Calculated properties

IrY4Te3 (space group Cmmm); OFR2; DOS within ~0.2 eV of EF: 0.701 states/eV per atom
CoTa (space group R-3m); vdW-DF-C09; DOS within ~0.2 eV of EF: 1.526 states/eV per atom; average vF: 2.976 10⁵ m/s; degree of spin polarisation around EF: -15.19 %; largest single-site spin moment (m_max): 0.688 μ_B
FeCl2F6 (space group R-3), at 1.5 GPa; r²SCAN+D3(BJ); DOS within ~0.2 eV of EF: 0.584 states/eV per atom; degree of spin polarisation around EF: 99.99 %; largest single-site spin moment (m_max): 2.476 μ_B
InTi2N (space group R3m); vdW-DF2; DOS within ~0.2 eV of EF: 0.611 states/eV per atom; average vF: 2.474 10⁵ m/s